First-principles data

GAM gives Cd2GeSiN4 (I-4) (on the lattice of Zn2GeSiN4) a static permittivity of 9.5. DFT (r2SCAN) predicts that chalcopyrite CdSiP₂ has a static permittivity of 12.1. DFT (r2SCAN) gives Cs₂KLa₃Te₆ (C2/m) a static permittivity of 12.2. In experiments on unstrained CaWO4 (I41/a), the static permittivity is 10 (ceramic, microwave frequency). DFT (PBEsol) gives scheelite CaWO₄ (biaxial ε_∥ = +0.75%, (001) plane) a static permittivity of 11.6. DFT (PBEsol) predicts that CdGaAlSeS₂Te (P1) (constrained to the MgGaAlSeS₂Te lattice) has a static permittivity of 10.3. DFT (r2SCAN) gives Cu4ZrS4 (I-42m) (-0.8% biaxial strain in the (110) plane) a static permittivity of 9.8. DFT (r2SCAN) predicts that ordered Ca₀.₈Sr₀.₂O (I4/m) has a static permittivity of 16.2. DFT (r2SCAN) predicts that SrNiTeO₆ (P312) (biaxial ε_∥ = +1.2%, (0001) plane) has a static permittivity of 10.2.